DFT results

Formula & Symmetry & Case & Functional & Shear modulus [GPa] & Young's modulus [GPa] \\
\hline
cubic intermetallic WCr6Pt & Pm-3 & spin-restricted & r2SCAN & 100 & 267 \\
monoclinic Mn3In2TeO12 & C2 & - & r2SCAN & 91 & 234 \\
monoclinic Ni4B3 & - & - & r2SCAN & 101.3 & 266 \\
CaLu3Au4 & Im-3m & - & r2SCAN & 34 & 92 \\
orthorhombic intermetallic Cu2AuSn & Pmmn & - & r2SCAN & 30 & 83 \\
hexagonal KBC7 & P-6m2 & spin-restricted & r2SCAN & 68 & 168 \\
rhombohedral EuYbPCl & R3m & - & r2SCAN & 29.2 & 70 \\
orthorhombic LiPN2 & Pna2_1 & - & r2SCAN & 113 & 268 \\
triclinic tungsten(V) oxytrichloride & P-1 & - & r²SCAN+rVV10 & 12 & 30 \\
tetragonal barium molybdenum aluminum germanide BaMoAl4Ge2 & P4/mmm & - & r2SCAN & 40 & 100 \\
orthorhombic yttrium iridium boride YIr2B2 & Fddd & - & r2SCAN & 53 & 146 \\
tetragonal TaGeAs & I4mm & - & r2SCAN & 104.5 & 256 \\